{"formula": "alpha-aluminum(III) oxide", "case": "C on the O site, total magnetization (μB): 1 for q = -1, 0 for q = -2, metastable minimum for q = -1", "xc": "hybrid DFT (HSE06)", "remark": "such barriers missed their lab check, and real ones can be far lower", "height of the crossing point above the initial-state minimum in the configuration coordinate diagram, electron capture at q = -1 [eV]": 1.12, "electron capture barrier from Marcus theory (initial charge state -1) [eV]": 1.11, "nonradiative hole capture barrier in the Marcus approximation, charge state -2 before capture [eV]": 1.39}
{"formula": "a-InZnO (In:Zn = 5:1)", "case": "O atom (bonded to 4 In; 2.79 Å from the defect) at an O vacancy holding one H (charge +1; as H on metal; the missing O was bonded to 2 In and 1 Zn; nearest metals Zn at 1.9 Å, In at 2.2 Å, In at 2.5 Å, Zn at 3.2 Å and In at 3.2 Å)", "xc": "DFT (r2SCAN)", "remark": "such values missed their lab check; a learned potential made the glass; the sign means little, as η is near 1", "oxygen-17 quadrupolar coupling C_Q [MHz]": 3.64, "asymmetry parameter η of the electric field gradient tensor": 0.90}
{"formula": "a-InGaZnO (In:Ga:Zn = 3:1:1)", "case": "Zn atom (neighbours O at 1.93, 1.96 and 2.03 Å; H at 1.75 Å; nearest metal Ga at 2.89 Å; 1.75 Å from the defect) at an O vacancy with one H 2.2 Å away (charge 0; as H on metal; the missing O was bonded to 2 In and 1 Ga; the metals nearest to the vacant site are In at 1.7 Å, Ga at 1.9 Å, In at 2.9 Å, Zn at 3.2 Å and In at 3.4 Å)", "xc": "DFT (r2SCAN)", "remark": "not checked against measurements; a learned potential made the glass; it may ionize in a larger cell; the isotropic part lacks core polarization; this form is never the stable one in HSE06", "contact hyperfine coupling to the Zn-67 nucleus [MHz]": 52.4, "smallest-magnitude principal value of the ⁶⁷Zn hyperfine tensor [MHz]": 47.4, "⁶⁷Zn hyperfine principal value (intermediate in magnitude) [MHz]": 48.2, "principal ⁶⁷Zn hyperfine coupling constant of largest magnitude [MHz]": 61.6}
{"formula": "ScF3(100) at its fivefold site", "case": "reaction Sc* + 3 F* + 3 CH3COOH(g) → Sc vacancy + Sc(CH3COO)3(g) + 3 HF(g) at a top Sc atom (originally bonded to 5 F), 1.62 nm² cell", "xc": "ωB97M-V//r2SCAN+rVV10", "remark": "r2SCAN+rVV10 missed its lab check on which materials etch; includes a rearrangement of the surface; the vacancy's form may be peculiar to r2SCAN+rVV10", "overall reaction energy, normalized per atom removed [eV]": 4.83}
{"formula": "ordered Mg0.5Zn0.5Se", "sg": "P-4m2, #115", "case": "Re on the Zn site, ordered alloy", "xc": "hybrid DFT (HSE06)", "minimum stable charge q_min [e]": 0.00}
{"formula": "a-InGaZnO (In:Ga:Zn = 1:3:6)", "case": "O atom (bonded to 2 Ga and 1 Zn; 3.80 Å from the defect) at interstitial H (charge -1; as a hydroxyl; nearest metals Zn at 2.3 Å, Zn at 2.3 Å, Zn at 2.6 Å, Zn at 2.7 Å and In at 2.8 Å)", "xc": "DFT (r2SCAN)", "remark": "not checked against measurements; a learned potential made the glass; metals trap two of the electrons, and in HSE06 such forms are almost never as stable as charge +1; without the cell's charged background, about 0.2 eV higher per unit of positive charge; with the core hole its sign may differ", "initial-state contribution to the O 1s binding energy shift from the average over O atoms in the defect-free film [eV]": -0.25, "initial-state O 1s core-level binding energy shift relative to the same atom in the defect-free structure [eV]": -0.08}
{"formula": "monoclinic gallium sesquioxide", "case": "Ga vacancy defect neighboring Hf on the Ga site, on Ga bonded to 4 O at 1.84 Å on average and Ga bonded to 4 O at 1.84 Å on average, magnetization 1 μB per cell at charge -1 and 0 μB per cell at charge -2, not the lowest-energy form at charge -2", "xc": "hybrid DFT (HSE06)", "remark": "it has rearranged away from the named sites; one charge is never the lowest (negative U); the carrier changes its orbital on the way; the host also self-traps holes; such barriers missed their lab check, and real ones can be far lower", "nonradiative hole capture barrier in the Marcus approximation, charge state -2 before capture [eV]": 0.18}
{"formula": "Mo(CO)6/N2H4 thermal ALD process for Mo on Mo(110)", "case": "doses: 10 Pa for 2 s then 100 Pa for 10 s, with 5 s purges", "xc": "a mean-field microkinetic model on rev-vdW-DF2 (worse than guessing on published processes)", "remark": "this model missed its lab check; the model has no sink for the precursor's carbon, so any that stays limits growth; saturation is unsure, as dense layers rebuild the surface; unlimited, CVD-like growth from an endless supply of gas, with solid C favoured; not yet steady", "net growth per cycle of molybdenum at a deposition temperature of 200 °C [atoms/nm²]": 40}
{"formula": "zinc-blende GaP", "sg": "F-43m", "case": "Ga on P's site, charge 0, spin 1, about C3v symmetry, nucleus: P with 4 Ga at 2.36 Å, 7.72 Å from the atom with the most spin, mean of 6 alike", "xc": "hybrid DFT (HSE06)", "remark": "the ground state is unsure", "net spin within the atom's Voronoi cell [electrons]": 0.017, "integrated s spin density inside the atomic PAW sphere [electrons]": 0.001, "p-orbital spin population in the atom's PAW sphere [electrons]": 0.010}
{"formula": "Si0.5Ge0.5(100)-2×1 with one H saturating the dangling bond of each dimer atom", "case": "etch step (*Ge)(*Si)SiH2 → the surface without it + SiH2(g) (SiH2 leaving; once the site has reacted with 1 H2), at the Si that starts bonded to H at 1.49, H at 1.49, Si at 2.35 and Ge at 2.39 Å, whose 2.39 Å bond breaks, whose 2.35 Å bond breaks, 1.22 nm² cell", "xc": "r2SCAN+rVV10", "remark": "one random arrangement of the alloy", "zero-point energy change of reaction, to the separated products [eV]": -0.19}
{"formula": "reaction Al(CH3)I* → Al(CH3)* + I* on Al-terminated D023-ZrAl3(110)", "xc": "rev-vdW-DF2", "remark": "this method missed its lab check; no saddle was found on the path; the top lies below the separated reactants or products", "barrier along the proposed path, relative to the adsorbed reactant [eV]": -0.05}
{"formula": "(001)-oriented monoclinic HfO2 on amorphous SiO2", "case": "Si atom (bonded to 4 O at 1.57 to 1.88 Å; 1.7 Å from the defect's centre; 3.8 Å into the amorphous SiO2 from the interface) at an O vacancy (charge +2; 4.6 Å into the amorphous SiO2 from the interface) in a stack", "xc": "PBEsol ΔSCF on HSE06 geometries", "remark": "atoms' shifts narrowly missed their lab check; one small model of the interface; a final state kept from drawing electrons into an empty level; the frozen core made Si's shifts 12% too large in test molecules; not converged with the cell's size", "XPS binding-energy shift of Si 2p from the same atom's defect-free value [eV]": 2.08, "Si 2p core-level shift in the initial-state approximation, with respect to the same atom in the absence of the defect [eV]": 2.25}